PrNdO2Cl2 in P4mm
functional: r2SCAN
Cl 3p orbital occupancy per atom: 5.5
DOS-weighted average of E − E_VBM over occupied Cl 3p states: -1.97 eV

GaTaO4 in Pna21
functional: r2SCAN
O 2p orbital occupancy per atom: 4.9
DOS-weighted average of E − E_VBM over occupied O 2p states: -2.37 eV

K4Ac3PuTe8 in No. 166
functional: r2SCAN+rVV10
Pu 5f orbital occupancy per atom: 5.3
DOS-weighted average of E − E_VBM over occupied Pu 5f states: -0.63 eV
Te 5s orbital occupancy per atom: 1.7
DOS-weighted average of E − E_VBM over occupied Te 5s states: -9.88 eV
Te 5p orbital occupancy per atom: 4.7
DOS-weighted average of E − E_VBM over occupied Te 5p states: -1.49 eV

C12H10Cl2N2O4Pd in No. 2
functional: r2SCAN+rVV10
N 2p orbital occupancy per atom: 3.1
DOS-weighted average of E − E_VBM over occupied N 2p states: -5.57 eV
H 1s orbital occupancy per atom: 0.6
DOS-weighted average of E − E_VBM over occupied H 1s states: -6.79 eV
Pd 4d orbital occupancy per atom: 8.7
DOS-weighted average of E − E_VBM over occupied Pd 4d states: -1.97 eV